Computed values

Calculations on the Hf$_{3}$ScSi$_{4}$ (001) surface [Pm, No. 6] (half a plane of Sc termination above Si) with DFT (r2SCAN) yield a work function φ of 3.40 eV. Calculations on the NiCoCaSi$_{2}$ (001) surface [I$\bar{4}$m2, No. 119] (Si termination above CoNi) with DFT (r2SCAN) yield a work function φ of 4.69 eV. Calculations on the Sn$_{3}$Zr$_{5}$Se (0001) surface [P6$_{3}$/mcm, No. 193] (Zr$_{2}$Se termination above Zr$_{3}$Sn$_{3}$) with DFT (r2SCAN) yield a work function φ of 3.06 eV. With DFT (r2SCAN), we obtain for the AlGaFe (011) surface [Pmmm, No. 47] (GaAl termination above Fe) a work function φ of 3.98 eV.